Computed values

rhombohedral perovskite lanthanum aluminum oxide, Sr substitutional on La, ground-state configuration in each charge state by HSE06 (remark: not checked against measurements) -> transition level above valence band (0/-1) 0.22 eV
hafnon (hafnium orthosilicate), Y-N pair (Y_{Hf}–N_{O}), ground-state configuration in each charge state by r2SCAN (remark: the pair may not be bound; not checked against measurements) -> transition level above valence band (0/-1) 1.24 eV, pressure coefficient of the transition level's height above the valence band (0/-1) 2 meV/GPa, pressure coefficient of the transition level's depth below the conduction band (0/-1) 22 meV/GPa
corundum (aluminium oxide), Ga-C pair (Ga_{Al}–C_{Al}), ground-state configuration in each charge state by DD-r2SCAN (remark: not checked against measurements) -> transition level above valence band (+2/+1) 1.68 eV, pressure coefficient of the transition level's height above the valence band (+2/+1) -9 meV/GPa, pressure coefficient of the transition level's depth below the conduction band (+2/+1) 60 meV/GPa
quartz (silicon dioxide) (P3221), Li-C pair (Li_{i}–C_{O}), spin-polarized, total moment 1 μB at charge state +2 and 2 μB at charge state +1, not the lowest-energy structure but a metastable one at charge state +1 by DD-r2SCAN (remark: one charge is never the lowest (negative U); the pair isn't bound at some charges) -> transition level above valence band (+2/+1) 5.32 eV, transition level below conduction band (+2/+1) 5.26 eV
disilicon dinitride oxide (Si2N2O) (Cmc21), Co substitutional on Si, spin magnetic moments of 4 and 3 μB in charge states -1 and -2, respectively by HSE06 -> transition level above valence band (-1/-2) 3.52 eV, transition level below conduction band (-1/-2) 3.08 eV
indium gallium zinc oxide (InGaZnO4) (P2/m), N-Li pair (N_{O}–Li_{Zn}), cation-ordered structure, O site coordinated by 2 Ga + 2 Zn, average distance 2.03 Å, total magnetic moment 0 μB for q = 0 and 1 μB for q = -1, metastable configuration for q = 0 by r2SCAN (remark: one charge is never the lowest (negative U); a lower electronic state was found; one charge would lose its carrier to a band; this method missed its lab check) -> transition level above valence band (0/-1) -0.27 eV, transition level below conduction band (0/-1) 2.06 eV
Mo on N's site in free-standing monolayer h-BN by rev-vdW-DF2 (remark: such values missed their lab check) -> transition level above valence band (+1/0) 0.20 eV, transition level relative to the vacuum level (+1/0) -5.78 eV, transition level above valence band (0/-1) 3.34 eV, transition level relative to the vacuum level (0/-1) -2.63 eV
zinc-blende indium(III) phosphide (F-43m), Cr substitutional on In, ground-state configuration in each charge state by r2SCAN -> transition level above valence band (+1/0) 0.34 eV, pressure coefficient of the transition level's height above the valence band (+1/0) 5 meV/GPa, pressure coefficient of the transition level's depth below the conduction band (+1/0) 81 meV/GPa; vs observed: InP (F-43m): defect level above the valence band = 0.56 eV (for Cr, donor, Cr4+/Cr3+, temperature-dependent Hall effect)
bixbyite indium sesquioxide (Ia-3), vacancy-Ga pair (Vac_{In}–Ga_{In}), 6-fold O-coordinated In site (mean distance 2.18 Å) and 6-fold O-coordinated In site (mean distance 2.19 Å), total magnetic moment 1 μB for q = -2 and 0 μB for q = -3, metastable configuration for q = -2 by HISS (remark: one charge is never the lowest (negative U); this method missed its lab check) -> transition level above valence band (-2/-3) 2.25 eV, transition level below conduction band (-2/-3) 1.30 eV
Mg3CdTe4 (P-43m), N at an interstitial site, chemically ordered alloy by G0W0 from r2SCAN + r2SCAN+rVV10 relaxation energies (remark: a lower state may be missing; spin-orbit coupling matters here, and is left out; the host's gap may be too narrow; not converged with the cell's size; not checked against measurements) -> transition level above valence band (0/-1) 1.56 eV
diamond cubic Si (Fd-3m), Sb on Si's site next to interstitial Si, net spin 1 μB at charge +2 and 0 μB at charge +1 by HSE06 (remark: it has rearranged away from the named sites; the pair isn't bound at some charges) -> transition level above valence band (+2/+1) 0.29 eV, transition level below conduction band (+2/+1) 0.85 eV
zircon-type ZrSiO4, F substitutional on O, spin magnetic moments of 0 and 1 μB in charge states +1 and 0, respectively by HSE06 (remark: one charge is never the lowest (negative U)) -> transition level above valence band (+1/0) 5.78 eV, transition level below conduction band (+1/0) 0.67 eV
CuAu-ordered GaAlAs2 (P-4m2), Re substitutional on Al, chemically ordered alloy by r2SCAN with HSE06 band edges (remark: spin-orbit coupling matters here, and is left out; less sure for a partly filled d or f shell) -> transition level above valence band (+1/0) 0.59 eV, transition level below conduction band (+1/0) 1.26 eV
3C-carborundum, Mn substitutional on Si, spin magnetic moments of 2 and 3 μB in charge states +1 and 0, respectively by r2SCAN (remark: this method missed its lab check) -> transition level above valence band (+1/0) 1.08 eV, transition level below conduction band (+1/0) 0.64 eV
cubic boron monoarsenide (F-43m), Sc substitutional on B by r2SCAN with HSE06 band edges (remark: less sure for a partly filled d or f shell; a charge may not be stable) -> transition level above valence band (+1/0) 0.20 eV, transition level below conduction band (+1/0) 1.62 eV
Aurivillius-phase SBT (Cmc21), Au at an interstitial site by r2SCAN with HSE06 band edges (remark: a lower state may be missing; spin-orbit coupling matters here, and is left out; less sure for a partly filled d or f shell; an unsure finite-size correction; the host's gap is unsure) -> transition level above valence band (+5/+3) 0.86 eV, transition level below conduction band (+5/+3) 2.91 eV
interstitial O in amorphous In-Ga-O with an In/Ga atomic ratio of 1/1, at the position where it settles into a peroxide moiety at charge 0, one O threefold coordinated by In at 2.26, 2.31 and 2.41 Å, the other twofold at 2.16 and 2.30 Å by HSE06 (remark: a learned potential made the glass; not checked against measurements, and a related check on crystals missed; one site in one model) -> transition level above valence band (0/-2) 1.46 eV
ferroelectric lithium metatantalate, Pt at an interstitial site by HSE06 (remark: a lower state may be missing; spin-orbit coupling matters here, and is left out; less sure for a partly filled d or f shell; a charge may not be stable; an unsure finite-size correction; the carriers may be the host's own; the host's gap is unsure; the guest may have taken a host atom's site; this method missed its lab check) -> transition level above valence band (+6/+5) 0.30 eV, transition level below conduction band (+6/+5) 5.13 eV
GaAl7N8 (Cm), Ag substitutional on Ga, chemically ordered alloy by DD-RSH-CAM (remark: less sure for a partly filled d or f shell) -> transition level above valence band (+4/+1) 0.31 eV, transition level below conduction band (+4/+1) 5.67 eV, transition level above valence band (+1/0) 1.58 eV, transition level below conduction band (+1/0) 4.41 eV, transition level above valence band (0/-1) 2.30 eV, transition level below conduction band (0/-1) 3.69 eV
hafnium zirconate (HfZrO4) (Pc), Ti-Al pair (Ti_{Hf}–Al_{Hf}), atomically ordered alloy, global-minimum geometry for each charge state q by DD-r2SCAN (remark: the pair may not be bound; not checked against measurements) -> transition level above valence band (-2/-3) 5.55 eV, pressure coefficient of the transition level's height above the valence band (-2/-3) 23 meV/GPa, pressure coefficient of the transition level's depth below the conduction band (-2/-3) -10 meV/GPa
A-lanthanum(III) oxide, Bi substitutional on La, spin magnetic moments of 0 and 1 μB in charge states +2 and +1, respectively by HISS (remark: one charge is never the lowest (negative U); this method missed its lab check) -> transition level above valence band (+2/+1) 2.41 eV, transition level below conduction band (+2/+1) 3.48 eV
w-aluminium nitride, vacancy-Mg pair (Vac_{Al}–Mg_{Al}), spin-polarized, total moment 1 μB at charge state +1 and 2 μB at charge state 0, not the lowest-energy structure but a metastable one at charge state 0 by HISS (remark: one charge is never the lowest (negative U); the same atoms are lower as another defect; the spin is unsure; may be a broken-symmetry spin state; this method missed its lab check) -> transition level above valence band (+1/0) 0.76 eV, transition level below conduction band (+1/0) 5.86 eV
Mg-for-S substitution in a freestanding 2H-phase WS2 monolayer by dielectric-dependent range-separated hybrid r2SCAN (remark: such values missed their lab check) -> transition level above valence band (+2/+1) -0.10 eV, transition level below conduction band (+2/+1) 3.03 eV, transition level relative to the vacuum level (+2/+1) -6.53 eV, transition level above valence band (+1/0) 1.00 eV, transition level below conduction band (+1/0) 1.93 eV, transition level relative to the vacuum level (+1/0) -5.43 eV
silicon carbodiimide nitride (Si2CN4) (Aea2), Cu at an interstitial site by G0W0 from r2SCAN + r2SCAN relaxation energies (remark: a lower state may be missing; less sure for a partly filled d or f shell; the carriers may be the host's own; a charge may not be stable; the host's gap may be too narrow; not converged with the cell's size; not checked against measurements) -> transition level above valence band (-1/-2) 5.64 eV